First-principles data

crystal  space group  case  theory  remark  result
interstitial H in amorphous In-Ga-Sn-O with an In:Ga:Sn atomic ratio of 4:1:1  -  site-averaged  DD-PBE0  a learned potential made the glass; not checked against measurements  E_a,min (single proton hop to another O, q = +1) 0.83 eV
Mo  Im-3m  ordered alloy with Hf on 1 of 16 Mo sites, neutral Mo15Hf cell of symmetry Pm-3m, in tension along [100], other stresses relaxed  DFT-r2SCAN  -  strain perpendicular to both the pulling direction and [010] at 13.4% axial extension -3.5 %; strain perpendicular to both the pulling direction and [010] at 15% axial extension -4.1 %; strain perpendicular to both the pulling direction and [010] at 17.5% axial extension -4.9 %
pristine Rh(111)  -  band of the Rh-N stretch of NH2 bonded to N and Rh (mixed with the skeletal bend at NH bonded to N and two Rh; one mode per cell) at the reacting site after the step N2H4 → NHNH2* + H* (N2H4 dissociates at a bond to H), simulation cell of 1.0 nm²  DFT-PBEsol  not checked against measurements; the product may have lower forms  out-of-plane IR intensity per cell 0.4 km/mol
alpha-quartz SiO2  P3221  Zr on Si's site next to Zr on Si's site, net spin 0 μB at charge 0 and 1 μB at charge -1, in a metastable form at charge 0  DFT-HSE06  the same atoms are lower as another defect; the pair isn't bound at some charges; such values missed their lab check  energy released on relaxing charge state 0 from the equilibrium geometry of charge state -1 to its own 1.85 eV; Huang–Rhys factor for lattice relaxation after the charge-state change -1 → 0, evaluated in charge state 0 69; effective vibrational quantum ħΩ at charge 0 along the generalized coordinate Q between charge states 0 and -1 23 meV; effective vibrational quantum ħΩ at charge -1 along the generalized coordinate Q between charge states 0 and -1 29 meV; full width at half maximum of the emission band at 0 K for hole capture at charge -1 0.64 eV
monoclinic HfO2  P21/c  La on Hf's site next to Nb on Hf's site, charge +2, spin 1, about C1 symmetry, nucleus: O with 1 O at 2.09 Å and 4 Hf at 2.20 to 2.51 Å, 8.06 Å from the atom with the most spin  r²SCAN on HSE06 geometries  in a test radical the isotropic part was over 25% off the all-electron value  ¹⁷O hyperfine coupling (A_xx + A_yy + A_zz)/3 -47.5 MHz; A_dip(¹⁷O) (A∥ = A_iso + 2A_dip) -37.0 MHz
Si  -  complex formed by a substitutional Al atom and a substitutional Au atom (Al(Si)–Au(Si)), lowest-energy configuration for each charge state  DFT-HSE06  the spin is unsure  formation energy relative to the unstrained crystal at -1.5% hydrostatic volume strain, defect charge 0 73 meV; formation energy relative to the unstrained crystal at +1.5% hydrostatic volume strain, defect charge 0 -73 meV; strain-induced change in formation energy of the defect in charge state 0, most favourable orientation, (001) biaxial strain of -2% 71 meV; strain-induced change in formation energy of the defect in charge state 0, most favourable orientation, (001) biaxial strain of +2% -167 meV; E_form(ε = -1%) − E_form(ε = 0), uniaxial σ ∥ [110], q = 0, lowest-energy orientation -16 meV; E_form(ε = +1%) − E_form(ε = 0), uniaxial σ ∥ [110], q = 0, lowest-energy orientation -67 meV
aqueous equilibrium [Hg(SO4)(H2O)5] + SO4²⁻ ⇌ [Hg(SO4)2(H2O)4]²⁻ + H2O  -  ligand, in any protonation state: sulfate  ωB97M-V/SMD//B3LYP-D4 with 12 explicit outer waters  this method missed its lab check; the method's mean absolute error on like measurements is 2.5 log units  binding constant expressed as log10 K at 25 °C -0.5; standard Gibbs energy of reaction (Δ_rG°) at 25 °C 2.7 kJ mol⁻¹
amorphous 1:4:1 indium-gallium-zinc oxide  -  Ga atom (bonded to 4 O at 1.82 to 1.88 Å) (the highest in coupling of 3 such), quenched structure 4, no defects  r²SCAN with semicore states  such values missed their lab check; a learned potential made the glass  ⁷¹Ga quadrupole coupling constant (C_Q) 19.4 MHz
bare (010)-oriented β-Ga2O3 surface  -  surface Ga atom (bonded to H and 3 O; 0.1 Å above the adsorbate-free surface's top heavy atom) beside reacted Si2H6 (split into H5Si2 (on O) and H (on Ga)), surface coverage 0.73 nm⁻²  r²SCAN on r²SCAN+rVV10 geometries  the surface is metastable, as it has a lower form; other products may be lower  ground-state q_Bader(Ga) 1.63 e; atoms-in-molecules (AIM) charge on Ga with the core vacancy present and its charge counted 2.02 e
bulk AlP (F-43m) in which 3.12% of the aluminum sites are occupied by beryllium (impurity density 7.6×10²⁰ cm⁻³)  -  periodic dopants in the neutral charge state, lattice vectors of the r2SCAN-relaxed undoped host, spin-orbit effects omitted  DFT-r2SCAN  not checked against measurements  distance of E_F below the VB edge 0.126 eV; Fermi level position below the conduction band minimum 2.043 eV
HBr-adsorbed graphite(0001)  -  associative (non-dissociative) adsorption at 0.77 nm⁻²  r²SCAN+rVV10  -  shortest nonbonded distance from H of the adsorbed species to C of the substrate surface 2.41 Å; largest change in Br–H bond distance upon adsorption 0.007 Å
cubic Al8 As7 Sb1  F-43m  interstitial Mo atom (Mo(i)), chemically ordered alloy  DFT-HSE06  a lower state may be missing; less sure for a partly filled d or f shell; this method missed its lab check  trap level E_t − E_v (0/1+) 0.93 eV; trap depth E_c − E_t (0/1+) 0.73 eV
elementary step Si2H6* → SiH3SiH2* + H* on Si-covered Ru(10-15) with 5.9 preadsorbed Si atoms per nm²  -  A = 1.35 nm²  harmonic transition-state theory on optB88-vdW//rev-vdW-DF2  the same calculation in rev-vdW-DF2 missed its lab check on clean surfaces' barriers; an adsorbate has partly split; an adsorbed state may be short-lived; it may split as it lands  log10 k_f(200 °C) in s⁻¹ 13.0; log10 k_f(300 °C) in s⁻¹ 13.1; log10 k_f(400 °C) in s⁻¹ 13.1
CuAu-ordered GaAlAs2  -  Co substitutional on Ga (Co(Ga)), chemically ordered alloy  r²SCAN with HSE06 band edges  less sure for a partly filled d or f shell; this method missed its lab check  trap level E_t − E_v (1-/0) 0.22 eV; trap depth E_c − E_t (1-/0) 1.63 eV
Si(CH3)3(N(C(CH3)(NCH3))(CH3))–Ni(111) adsorption system  -  -  rev-vdW-DF2  -  shortest N-Ni distance (adsorbate N, surface Ni) 1.93 Å; shortest C-Ni distance (adsorbate C, surface Ni) 1.96 Å; largest C-N bond length inside the adsorbate 1.50 Å; length of the C–C bond in the adsorbed state 1.52 Å; adsorbate N–Si bond length 1.86 Å; largest Si-C bond length inside the adsorbate 1.89 Å
β-Si3N4(0001) functionalized with NH2 at 6.0/nm² and NH at 6.0/nm²  -  band of the antisymmetric N-H stretch of NH2 bonded to Mo (mixed with the antisymmetric N-H stretch of weakly hydrogen-bonded NH2 bonded to Si; one mode per cell) at the reacting site after the step N-MoF5* + NH3 → N-MoF4(NH2)* + HF (earlier: MoF6 binds at N-H and loses F as HF; one surface proton had also moved), simulation cell of 1.5 nm²  r²SCAN+rVV10  such values missed their lab check in r2SCAN+rVV10; the product may have lower forms; rough for a hydrogen-bonded group  Morse-corrected vibrational frequency 3458 cm-1
Si-Br bond cleavage in Si(SiH3)3-Br (cluster model of halogen-etched Si) by aqueous HF2⁻  -  associative attack at 1 molar etchant, with 4 more water molecules included explicitly  ωB97M-V/C-PCM//B3LYP-D4  this method missed its lab check  reactant-complex free energy at 25 °C, referenced to the free reactants 20.7 kJ mol⁻¹; G(adduct intermediate) − G(separated reactants) at 25 °C -16.1 kJ mol⁻¹; ΔG_PC relative to isolated reactants (T = 25 °C) -41.7 kJ mol⁻¹
amorphous ternary oxide containing indium and zinc in a mole ratio of 1 to 2  -  In atom (bonded to 6 O; 2.58 Å from the defect) at interstitial H (charge +1; as a hydroxyl; nearest metals Zn at 2.2 Å, Zn at 2.5 Å, In at 2.6 Å, In at 2.6 Å and In at 2.8 Å)  LAK on r²SCAN geometries  such values missed their lab check, which had only other elements; a learned potential made the glass  nuclear quadrupole interaction constant C_Q(¹¹⁵In) -64 MHz
Ga1 N1  -  complex formed by a Ca substitutional on Ga and a P substitutional on N (Ca(Ga)–P(N)), charge 0, spin 1/2, about C3v symmetry, nucleus: Ga with 4 N at 1.94 to 1.95 Å, 4.48 Å from the atom with the most spin, mean of 6 alike  DFT-HSE06  the isotropic part lacks core polarization  ⁶⁹Ga isotropic hyperfine coupling -6.99 MHz; axial hyperfine coupling constant b of ⁶⁹Ga (with A∥ = a + 2b) 1.14 MHz
reactant complex of the gas-phase oxidative addition Rh(hfac)(CO) + HI → RhH(hfac)I(CO)  -  singlet; hfac: hexafluoroacetylacetonate  PW6B95-D3(BJ)//ωB97X-D3(BJ)  not checked against measurements  ΔH(298 K) relative to separated reactants -100.8 kJ mol⁻¹
Mn ad-cluster of 6 atoms on Al(111)  -  putative global minimum, unreacted with the surface  r²SCAN+rVV10  this method missed its lab check; a larger cell may hold a lower, longer shape; rests on an intact structure that is metastable against reacting with the surface  cluster binding energy per atom vs. separated adatoms on the surface (positive = bound) 0.57 eV; energy to remove one atom from the cluster as an isolated adatom 0.75 eV; cohesive energy per atom of the adsorbed cluster, including its bonding to the surface, vs. free atoms (positive = bound) 2.71 eV; fragmentation energy into adsorbed clusters of 4 and 2 atoms 1.05 eV; fragmentation energy into adsorbed clusters of 3 and 3 atoms 0.89 eV
monoclinic ZrO2  -  Pt substitutional on Zr (Pt(Zr)), spin state with total moment 1 μB for defect charge -1 and 0 μB for defect charge -2, metastable form of the defect at charge -2  DFT-r2SCAN  one charge is never the lowest (negative U); the host also self-traps holes; such energies were too low in their lab check  vertical photoluminescence energy for hole capture at charge -2 2.03 eV
amorphous ternary oxide containing indium and gallium in a mole ratio of 1 to 5  -  In atom (bonded to 6 O at 2.08 to 2.36 Å), quenched structure 4, no defects  r²SCAN with semicore states  such values missed their lab check, which had only other elements; a learned potential made the glass  nuclear quadrupole interaction constant C_Q(¹¹⁵In) -154 MHz
(100)-oriented Si0.5Ge0.5 with a bare surface (tilted dimers, p(2×2) superstructure)  -  surface Si atom (bonded to Si and 2 Ge, and to C of the adsorbate; 0.5 Å below the adsorbate-free surface's top heavy atom) beside reacted Pt(MeCp)Me3 (split into C8H13Pt (on Ge and Si) and CH3 (on Si)), surface coverage 0.82 nm⁻²  PBEsol ΔSCF on r²SCAN+rVV10 geometries  its lab check passed, but had no case like this; one random arrangement of the alloy; other products may be lower  Si 2p3/2 binding energy (referenced to the vacuum level of the adsorbate-free surface, calibrated to one measured line) 104.30 eV; Si 2p3/2 relative binding energy (substrate line set to zero) 0.01 eV